Compound  Case  Functional  ¹⁴N nuclear quadrupole coupling constant [MHz]  Site spin magnetisation (Voronoi-cell integration) [electrons]
w-aluminium nitride  substitutional Zr impurity at the Al site adjacent to a substitutional Ca impurity at the Al site, charge +1, spin 1/2, about C1 symmetry, nucleus: N with 3 Al at 1.90 to 1.94 Å and 1 Ca at 2.19 Å, with the most spin  r2SCAN on HSE06 geometries  4.42  0.681